Calculated properties

[r2SCAN ΔSCF on r2SCAN+rVV10 geometries] non-crystalline SiO2 carrying 4.1 OH per nm² of surface, C atom (in CH3O3S; bonded to 3 H and S) of the adsorbed product of the step OH* + MeSO3H → O3SMe* + H2O, coverage = 0.69/nm2 (remark: its lab check passed, but had no case like this; one small patch, and a learned potential made the glass; the surface is metastable, as it has a lower form; the product may have lower forms): core-level C 1s binding energy (from the vacuum level of the adsorbate-free surface, calibrated to one measured line) = 292.09 eV